Calculated properties

a-HfO2/a-SiO2 interface with a nearby oxygen vacancy, 0.6 Å into the amorphous HfO2 from interface 2, total charge +2, reaction: H in the O vacancy + H on a nearby anion → the vacancy + H2
functional: r²SCAN
remark: one path at one site in one model; may include a change elsewhere in the stack; an end point may not be fully relaxed; the reactants have a lower arrangement; the products have a lower arrangement; not checked against measurements
reaction energy ΔEr (EFS − EIS): 0.17 eV